DFT (PBEsol) predicts that KAsF6 (R-3) (+1.5% uniaxial strain along [0001]) has an energy difference ΔE with respect to the unstrained lattice of 0.269 meV/atom and a uniaxial stress (tension positive) of 0.358 GPa.
optPBE-vdW gives tetragonal MgBeGe$_{2}$As$_{4}$ (I-4) a m$_{e}$* of 0.20 m_0.
DFT (r2SCAN) gives Mg5SSe4 (Immm) an atomic volume of 19.8 Å^3/atom.
DD-r2SCANH gives InGaAl2P4 (P-42m) a theoretical E$_{g}$^dir of 2.440 eV.
DFT (PBEsol) gives tetragonal NaCuAl$_{2}$Se$_{4}$ (sodium copper aluminum selenide) (I-4) (remark: doubtful) a reciprocal of the direction-averaged inverse hole effective mass of 0.637 m_0.
DFT (LDA) predicts that orthorhombic In$_{2}$Ga$_{3}$AsSb$_{4}$ (Imm2) (remark: doubtful: it includes the strain energy of another functional's geometry) has a ΔH$_{f}$ of -0.13 eV atom⁻¹.
PET-OMat-S (machine-learned potential) predicts that tetragonal Ca$_{2}$MgNAs (P4/mmm) has a lowest optical phonon frequency at Γ (imaginary shown as negative) of 19.07 1/cm.
DFT (r2SCAN) gives Ta5TiC3 (P3m1) a density of states N(E) averaged over approximately E$_{F}$ ± 0.2 eV of 0.419 states/eV per atom.
DFT (PBEsol) gives monoclinic MgCd$_{2}$SbClI$_{2}$ (Pm) a transverse wave speed c$_{T}$ in a polycrystalline solid of 1.193 km s⁻¹ and a Debye characteristic temperature from elastic data of 119.9 K.
DFT (r2SCAN) predicts that tetragonal Ga$_{4}$Al$_{2}$P$_{3}$As$_{3}$ (P-4m2) (uniaxial strain ε = +3% along [100]) has an atomic volume of 21.9 Å^3/atom.
LDA+SOC gives cubic Mn-Co-Ni-Sn compound MnCoNiSn (F-43m) (lattice parameters set to MnCoNiAl values) a theoretical bandgap of 0.00 eV.
DD-RSH-CAM predicts that tetragonal Rb$_{2}$HfCl$_{4}$Br$_{2}$ (I4/m) has a theoretical E$_{g}$^dir of 7.094 eV.